Relaxed structures from a DFT study of O on C's site next to O on C's site in C (Fd-3m)

They can include metastable forms, forms that only their symmetry keeps from distorting, and reference structures, such as a clean host or a free molecule. Many lattices were held, and may come from another functional. Learned potentials proposed many of the starting structures, and made any amorphous part.

A supercell with the defect (94 C and 2 O atoms, charge -2), relaxed in r2SCAN:
96
Lattice="-7.1196 3.5598 3.5598 -7.1196 -5.3397 1.7799 0 1.7799 8.8994" pbc="T T T"
C -4.029 -2.239 1.359
C -2.265 -0.457 1.369
C -4.94 -3.153 2.214
C -1.365 0.426 2.23
C -4.9 0.477 2.218
C -3.18 -1.348 2.283
C -5.928 -2.408 2.971
C -7.598 -4.04 3.12
C -7.534 -0.444 3.13
C -5.79 1.361 3.11
C -2.203 1.361 3.117
C -4.01 -0.318 3.155
C -10.229 -3.105 3.997
C -6.686 -3.146 3.967
C -8.44 -1.329 4.002
C -6.688 0.487 4.016
C -3.081 0.507 4.017
C -8.481 2.227 4.025
C -4.895 2.235 4.002
O -4.831 -0.891 4.083
C -11.12 -2.231 4.875
C -7.531 -2.22 4.872
C -9.345 -0.45 4.891
C -2.214 -0.414 4.933
C -5.746 -0.301 4.899
C -7.589 1.349 4.909
C -3.986 1.374 4.908
C -5.799 3.099 4.889
C -6.616 -1.323 5.731
C -8.425 -3.097 5.774
C -10.237 -1.359 5.761
C -13.809 -1.349 5.778
C -8.479 0.442 5.801
C -4.883 0.51 5.826
C -1.301 0.481 5.779
C -6.693 2.225 5.796
C -3.101 2.24 5.791
C -2.971 -1.152 5.929
C -5.72 -2.212 6.617
C -11.136 -0.51 6.634
C -7.534 -3.986 6.669
C -9.326 -2.225 6.663
C -7.541 -0.442 6.658
C -3.959 -0.407 6.686
C -9.403 1.323 6.728
C -2.21 1.349 6.681
C -5.782 1.359 6.698
C -7.594 3.097 6.685
C -6.634 -3.103 7.53
C -4.871 -1.321 7.54
C -12.033 -1.374 7.552
C -8.43 -1.349 7.55
C -10.273 0.301 7.56
C -6.674 0.45 7.568
C -3.12 0.479 7.6
C -8.488 2.22 7.587
C -4.899 2.231 7.584
C -6.697 3.979 7.562
C -7.538 -2.227 8.434
C -12.938 -0.507 8.442
C -9.331 -0.487 8.443
C -5.778 -0.447 8.446
O -11.188 0.891 8.376
C -11.124 -2.235 8.458
C -7.579 1.329 8.458
C -4.003 1.349 8.484
C -0.453 1.332 8.456
C -5.79 3.105 8.462
C -8.446 -3.112 9.342
C -10.229 -1.361 9.35
C -6.673 -1.338 9.328
C -12.009 0.318 9.304
C -8.485 0.444 9.329
C -4.899 0.44 9.358
C -6.678 2.214 9.355
C -3.128 2.227 9.367
C -5.78 -2.259 10.199
C -9.341 -2.234 10.24
C -11.119 -0.477 10.241
C -7.588 -0.435 10.21
C -9.342 1.383 10.231
C -7.554 3.119 10.238
C -4.004 3.126 10.234
C -5.784 1.322 10.251
C -12.015 -1.346 11.124
C -8.465 -1.339 11.121
C -6.677 0.397 11.127
C -10.235 0.458 11.108
C -8.431 2.215 11.149
C -6.678 4.014 11.119
C -12.891 -0.447 11.992
C -9.341 -0.434 12.004
C -11.12 1.34 12
C -9.346 3.118 12.03
C -12.016 0.431 12.875
C -10.241 2.227 12.913

A supercell with the defect (94 C and 2 O atoms, charge -2), relaxed in HSE06:
96
Lattice="-7.1196 3.5598 3.5598 -7.1196 -5.3397 1.7799 0 1.7799 8.8994" pbc="T T T"
C -4.029 -2.24 1.358
C -2.266 -0.457 1.369
C -4.939 -3.155 2.211
C -1.366 0.426 2.23
C -4.9 0.477 2.218
C -3.18 -1.347 2.283
C -5.93 -2.41 2.968
C -7.599 -4.041 3.12
C -7.534 -0.444 3.13
C -5.79 1.361 3.11
C -2.203 1.361 3.117
C -4.012 -0.318 3.157
C -10.229 -3.106 3.997
C -6.688 -3.148 3.968
C -8.44 -1.329 4.001
C -6.687 0.487 4.016
C -3.079 0.507 4.018
C -8.481 2.228 4.025
C -4.895 2.235 4.001
O -4.826 -0.884 4.087
C -11.12 -2.231 4.875
C -7.531 -2.22 4.872
C -9.345 -0.45 4.891
C -2.211 -0.411 4.932
C -5.743 -0.302 4.898
C -7.589 1.348 4.909
C -3.987 1.374 4.908
C -5.799 3.099 4.889
C -6.615 -1.322 5.731
C -8.424 -3.097 5.774
C -10.236 -1.36 5.76
C -13.808 -1.349 5.778
C -8.479 0.443 5.801
C -4.882 0.511 5.827
C -1.3 0.481 5.78
C -6.693 2.225 5.796
C -3.1 2.24 5.791
C -2.969 -1.15 5.932
C -5.719 -2.213 6.616
C -11.137 -0.511 6.632
C -7.534 -3.985 6.669
C -9.326 -2.225 6.663
C -7.54 -0.443 6.658
C -3.96 -0.404 6.689
C -9.404 1.322 6.728
C -2.211 1.349 6.681
C -5.783 1.36 6.699
C -7.595 3.097 6.685
C -6.634 -3.102 7.53
C -8.43 -1.348 7.55
C -4.87 -1.32 7.541
C -12.032 -1.374 7.551
C -10.276 0.302 7.561
C -6.674 0.45 7.568
C -3.119 0.48 7.601
C -8.488 2.22 7.588
C -4.899 2.231 7.585
C -6.697 3.978 7.563
C -7.538 -2.228 8.434
C -12.94 -0.507 8.442
C -9.332 -0.487 8.443
C -5.778 -0.447 8.446
O -11.192 0.884 8.373
C -11.124 -2.235 8.458
C -7.579 1.329 8.458
C -4.004 1.349 8.485
C -0.454 1.332 8.457
C -5.791 3.105 8.462
C -8.446 -3.112 9.342
C -10.229 -1.361 9.349
C -6.673 -1.338 9.329
C -12.007 0.318 9.302
C -8.485 0.444 9.329
C -4.899 0.44 9.358
C -6.678 2.214 9.355
C -3.127 2.227 9.367
C -5.78 -2.26 10.198
C -9.341 -2.234 10.24
C -11.119 -0.477 10.241
C -7.589 -0.435 10.209
C -9.34 1.382 10.234
C -7.555 3.119 10.238
C -4.004 3.126 10.235
C -5.785 1.321 10.251
C -12.015 -1.346 11.124
C -8.464 -1.339 11.12
C -6.679 0.398 11.125
C -10.234 0.458 11.108
C -8.43 2.215 11.149
C -6.678 4.014 11.119
C -12.892 -0.447 11.992
C -9.341 -0.434 12.004
C -11.12 1.34 12.001
C -9.346 3.118 12.03
C -12.015 0.43 12.874
C -10.241 2.227 12.913

A supercell with the defect (94 C and 2 O atoms, charge -2), relaxed in PBEsol:
96
Lattice="-7.1196 3.5598 3.5598 -7.1196 -5.3397 1.7799 0 1.7799 8.8994" pbc="T T T"
C -4.027 -2.24 1.358
C -2.266 -0.458 1.369
C -4.937 -3.154 2.213
C -1.366 0.425 2.23
C -4.9 0.478 2.216
C -3.179 -1.348 2.281
C -5.932 -2.411 2.967
C -7.598 -4.04 3.121
C -7.533 -0.442 3.13
C -5.79 1.361 3.109
C -2.203 1.361 3.116
C -4.01 -0.32 3.152
C -10.228 -3.105 3.997
C -6.687 -3.147 3.971
C -8.44 -1.329 4.002
C -6.69 0.488 4.016
C -3.082 0.505 4.017
C -8.482 2.228 4.024
C -4.895 2.235 4.002
O -4.843 -0.902 4.071
C -11.12 -2.231 4.875
C -7.531 -2.22 4.874
C -9.345 -0.45 4.891
C -2.213 -0.413 4.929
C -5.748 -0.303 4.899
C -7.59 1.349 4.909
C -3.987 1.373 4.907
C -5.799 3.099 4.889
C -6.617 -1.322 5.732
C -8.425 -3.097 5.775
C -10.236 -1.359 5.761
C -13.808 -1.349 5.779
C -8.479 0.443 5.801
C -4.883 0.508 5.824
C -1.302 0.481 5.779
C -6.693 2.225 5.796
C -3.101 2.241 5.791
C -2.968 -1.149 5.932
C -5.72 -2.212 6.618
C -11.136 -0.508 6.635
C -7.533 -3.985 6.669
C -9.326 -2.225 6.663
C -7.54 -0.443 6.658
C -3.963 -0.406 6.686
C -9.402 1.322 6.727
C -2.211 1.349 6.68
C -5.783 1.359 6.698
C -7.594 3.097 6.685
C -6.633 -3.102 7.531
C -4.873 -1.32 7.541
C -12.032 -1.373 7.552
C -8.429 -1.349 7.55
C -10.271 0.302 7.56
C -6.674 0.45 7.568
C -3.12 0.478 7.599
C -8.488 2.22 7.585
C -4.899 2.231 7.584
C -6.696 3.979 7.563
C -7.537 -2.228 8.435
C -12.937 -0.505 8.442
C -9.329 -0.488 8.443
C -5.778 -0.447 8.446
O -11.176 0.902 8.388
C -11.124 -2.235 8.458
C -7.579 1.329 8.457
C -4.005 1.349 8.484
C -0.454 1.332 8.457
C -5.791 3.105 8.462
C -8.446 -3.112 9.342
C -10.229 -1.361 9.35
C -6.672 -1.338 9.33
C -12.009 0.32 9.307
C -8.486 0.442 9.329
C -4.899 0.44 9.358
C -6.678 2.214 9.354
C -3.127 2.227 9.367
C -5.779 -2.258 10.2
C -9.34 -2.234 10.24
C -11.119 -0.478 10.243
C -7.587 -0.435 10.211
C -9.34 1.379 10.233
C -7.555 3.119 10.237
C -4.003 3.126 10.234
C -5.784 1.323 10.251
C -12.016 -1.347 11.124
C -8.464 -1.339 11.122
C -6.679 0.401 11.126
C -10.235 0.457 11.108
C -8.433 2.215 11.147
C -6.679 4.014 11.119
C -12.892 -0.447 11.991
C -9.341 -0.434 12.004
C -11.12 1.34 12
C -9.347 3.117 12.029
C -12.014 0.431 12.874
C -10.241 2.227 12.912

A supercell with the defect (94 C and 2 O atoms, charge -2), relaxed in RPBE:
96
Lattice="-7.1196 3.5598 3.5598 -7.1196 -5.3397 1.7799 0 1.7799 8.8994" pbc="T T T"
C -4.027 -2.239 1.359
C -2.266 -0.458 1.369
C -4.937 -3.154 2.213
C -1.366 0.425 2.23
C -4.9 0.478 2.216
C -3.179 -1.347 2.281
C -5.932 -2.411 2.967
C -7.598 -4.04 3.121
C -7.534 -0.442 3.13
C -5.79 1.361 3.109
C -2.203 1.361 3.116
C -4.009 -0.319 3.15
C -10.228 -3.105 3.997
C -6.686 -3.146 3.97
C -8.44 -1.329 4.002
C -6.69 0.488 4.016
C -3.082 0.505 4.017
C -8.482 2.228 4.024
C -4.895 2.235 4.001
O -4.845 -0.906 4.07
C -11.12 -2.231 4.875
C -7.531 -2.219 4.874
C -9.345 -0.45 4.891
C -2.213 -0.413 4.929
C -5.75 -0.301 4.901
C -7.59 1.349 4.909
C -3.987 1.373 4.907
C -5.799 3.099 4.889
C -6.617 -1.322 5.733
C -8.425 -3.097 5.774
C -10.236 -1.359 5.761
C -13.808 -1.349 5.779
C -8.479 0.443 5.801
C -4.883 0.508 5.824
C -1.302 0.48 5.779
C -6.693 2.225 5.796
C -3.101 2.24 5.791
C -2.967 -1.148 5.932
C -5.721 -2.213 6.618
C -11.136 -0.508 6.635
C -7.534 -3.985 6.669
C -9.326 -2.225 6.663
C -7.54 -0.443 6.658
C -3.962 -0.406 6.686
C -9.402 1.322 6.727
C -2.211 1.349 6.681
C -5.783 1.359 6.698
C -7.594 3.097 6.685
C -6.634 -3.102 7.531
C -4.872 -1.321 7.541
C -12.032 -1.373 7.552
C -8.429 -1.349 7.55
C -10.269 0.301 7.558
C -6.674 0.45 7.568
C -3.12 0.478 7.599
C -8.488 2.219 7.586
C -4.899 2.231 7.584
C -6.696 3.979 7.563
C -7.537 -2.228 8.435
C -12.937 -0.505 8.442
C -9.329 -0.488 8.443
C -5.778 -0.447 8.446
O -11.174 0.905 8.39
C -11.124 -2.235 8.458
C -7.579 1.329 8.457
C -4.004 1.349 8.484
C -0.454 1.332 8.457
C -5.791 3.105 8.462
C -8.446 -3.112 9.342
C -10.229 -1.361 9.35
C -6.672 -1.338 9.33
C -12.01 0.319 9.309
C -8.485 0.442 9.329
C -4.899 0.44 9.358
C -6.678 2.214 9.354
C -3.127 2.227 9.367
C -5.779 -2.258 10.2
C -9.34 -2.234 10.24
C -11.119 -0.478 10.244
C -7.587 -0.435 10.211
C -9.341 1.38 10.233
C -7.555 3.119 10.237
C -4.004 3.127 10.234
C -5.784 1.323 10.251
C -12.015 -1.347 11.125
C -8.464 -1.339 11.121
C -6.678 0.4 11.126
C -10.235 0.457 11.108
C -8.432 2.215 11.148
C -6.679 4.014 11.119
C -12.892 -0.447 11.992
C -9.341 -0.434 12.004
C -11.12 1.34 12
C -9.347 3.118 12.029
C -12.015 0.431 12.874
C -10.241 2.227 12.913
